Computed values

crystal & symmetry & system & functional & remark & energy of formation [eV] \\
\hline
YScIn2N4 & #139 & neutral F interstitial (F_i), 32-site supercell, all Δμ = 0 relative to the elemental phases & DFT (LDA) & doubtful: it includes the strain energy of another functional's geometry & -1.48 \\
NbMoCr2C2 & P4mm & neutral H interstitial, 24-atom cell, from the pure elements & DFT-PBEsol & - & 0.00 \\
SnSi4 & I-4m2 & neutral Sn vacancy, 30-atom cell, Sn-rich & LAK & doubtful: it includes the strain energy of another functional's geometry & 2.52 \\
Mg4Ta3TiN8 & #166 & neutral N vacancy (VN) (next to 3 Mg, 2 Ta and 1 Ti), 32-site supercell, all Δμ = 0 relative to the elemental phases & DFT-PBEsol & - & 3.31 \\
BaCaZn2Ge2 & P-3m1 & neutral Zn vacancy, 24-atom cell, from the pure elements & DFT-PBEsol & - & 1.27 \\
Zn3Al2Zr3N8 & Cm & neutral Al-on-Zr antisite (site 1 of 2), 32-atom cell, from the pure elements & r2SCAN+rVV10 & - & 1.97 \\
ordered Sn0.125Ge0.625Si0.25 & #25 & neutral Sn vacancy (VSn), 32-site supercell, all Δμ = 0 relative to the elemental phases & MACE-MPA-0 (machine-learned potential) & - & 1.89 \\
RuIr7 & #225 & neutral Ru vacancy (VRu), supercell size: 32 atoms, chemical potential limit: Ir-rich & DFT-r2SCAN & - & 1.27 \\
Y2Pt3AuAl4 & #115 & neutral Au-on-Y antisite (AuY), 30-site supercell, all Δμ = 0 relative to the elemental phases & DFT-HSE06 & doubtful: it includes the strain energy of another functional's geometry & 3.31 \\
YGa3 & #12 & neutral Y-on-Ga antisite (YGa) (10-fold site), supercell size: 36 atoms, chemical potential limit: Y-rich & DFT-PBEsol & - & 0.25 \\
Zr3Pt2AuAl3 & P31m & neutral Au vacancy, 54-atom cell, from the pure elements & DFT-PBEsol & - & 2.68 \\
TaAl7 & Fm-3m & neutral Al-on-Ta antisite, 64-atom cell, Al-rich & SG4 & doubtful & -0.47 \\
Y2MnNi4P3 & #115 & neutral Ni vacancy (VNi) (site 2 of 3), 40-site supercell, all Δμ = 0 relative to the elemental phases & PET-OMat-S (machine-learned potential) & - & 1.25 \\
RaAlO6I & #149 & neutral I self-interstitial (I_i), 27-site supercell, all Δμ = 0 relative to the elemental phases & DFT-r2SCAN & doubtful: the cell's symmetry or starting geometry may have kept it from a lower structure & 3.96 \\
In2Ga4AlSb7 & #44 & neutral Sb-on-In antisite (SbIn), 28-site supercell, all Δμ = 0 relative to the elemental phases & DFT-HSE06 & doubtful: it includes the strain energy of another functional's geometry & 1.84 \\
Al4HfZr2C6 & R-3m & neutral Al-on-Hf antisite, 52-atom cell, from the pure elements & DFT-PBEsol & - & 4.15 \\
Cd3Zn3Se5Te & #8 & neutral Te-on-Se antisite (TeSe) (site 2 of 5), 36-site supercell, all Δμ = 0 relative to the elemental phases & N12 & doubtful: it includes the strain energy of another functional's geometry & 0.56 \\
ordered Ga0.25Al0.75As0.625Sb0.375 & #8 & neutral As vacancy (VAs) (site 3 of 5), 48-site supercell, all Δμ = 0 relative to the elemental phases & DFT-r2SCAN & - & 4.24 \\
BaMgAu & #157 & neutral Mg-on-Ba antisite (MgBa), 27-site supercell, all Δμ = 0 relative to the elemental phases & MACE-MPA-0 (machine-learned potential) & - & 0.68 \\
Pt7PdGe3Si5 & #6 & neutral Pt vacancy (VPt) (next to 1 Ge, 4 Pt and 5 Si), 32-site supercell, all Δμ = 0 relative to the elemental phases & vdW-DF3-opt1 & doubtful: it includes the strain energy of another functional's geometry & 1.82 \\
ordered Ga0.5Al0.5As0.75Sb0.25 & #156 & neutral Sb-on-As antisite (SbAs) (next to 1 Al and 3 Ga), 32-site supercell, all Δμ = 0 relative to the elemental phases & DFT-HSE06 & doubtful: it includes the strain energy of another functional's geometry & 0.61 \\
Na4MgSi2Se6 & #5 & neutral Na vacancy (VNa) (site 3 of 4), 26-site supercell, all Δμ = 0 relative to the elemental phases & DFT-r2SCAN & - & 3.19 \\
Ca2Cu4AlGe3 & #115 & neutral Cu vacancy (VCu) (site 3 of 3), 30-site supercell, all Δμ = 0 relative to the elemental phases & DFT-HSE06 & doubtful: it includes the strain energy of another functional's geometry & 1.01 \\
SnSi2 & #6 & neutral Sn vacancy (VSn) (site 1 of 4), supercell size: 24 atoms, chemical potential limit: Sn-rich & DFT-PBEsol & - & 1.80 \\
Fe5Al4Si & #123 & neutral Si vacancy (VSi), 40-site supercell, all Δμ = 0 relative to the elemental phases & PET-OMat-S (machine-learned potential) & - & 3.17 \\
NiC2N2S2 & #12 & neutral N-on-S antisite (NS), 42-site supercell, all Δμ = 0 relative to the elemental phases & rVV10 & - & 1.71 \\
ordered Sr0.75Ca0.25Al2 & #156 & neutral N interstitial (N_i), 36-site supercell, all Δμ = 0 relative to the elemental phases & DFT-PBEsol & - & -0.85 \\
Zr4ZnO2 & P21/m & neutral Zr vacancy (16-fold site), 28-atom cell, from the pure elements & r2SCAN+SOC & doubtful: it includes the strain energy of another functional's geometry & 2.24 \\
MgZr3Pd12 & #123 & neutral C interstitial (C_i), 32-site supercell, all Δμ = 0 relative to the elemental phases & r2SCAN+SOC & doubtful: it includes the strain energy of another functional's geometry & 2.46 \\
ScCu5Sn2 & #123 & neutral Cu vacancy (VCu) (13-fold site), 32-site supercell, all Δμ = 0 relative to the elemental phases & DFT-HSE06 & doubtful: it includes the strain energy of another functional's geometry & -0.11 \\
Sr2InSbO6 & C2/m & neutral O vacancy (4-fold site), 30-atom cell, from the pure elements & r2SCAN+D4 & doubtful: it includes the strain energy of another functional's geometry & 4.23 \\
Fe3Pt4PdNi4 & #6 & neutral Fe vacancy (VFe) (next to 5 Ni and 7 Pt), 24-site supercell, all Δμ = 0 relative to the elemental phases & DFT-PBEsol & - & 1.34 \\